Formula, Symmetry, Theory, Remark, Bulk modulus K [GPa]
Li3YAs2, P-3m1, r2SCAN, -, 58
ScRh3B2, P6/mmm, PBEsol, -, 240
HgZn3S2Te2, P3m1, Stillinger-Weber (force field), -, 85
RuAgZnSn, F-43m, PBEsol, "doubtful: differences from other cells or methods may come from unequal k-meshes, smearings or other settings", 147
Hg2SnGeP4, I-4, MACE-MPA-0 (machine-learned potential), -, 66
SrAg2Zn, R-3m, MACE-MPA-0 (machine-learned potential), -, 36
low-cristobalite gallium orthophosphate, -, PET-OMAD-S (machine-learned potential), -, 17
CaIr2SiGe, I4mm, PET-OMat-S (machine-learned potential), -, 126
ZrAuGa, C2/m, SevenNet-0 (machine-learned potential), -, 128
In4SnGeS2, I-4, LDA, -, 50
Mg2SnPbPAs3, P1, PBEsol, -, 50
BiAlSe3, R3m, rVV10, -, 37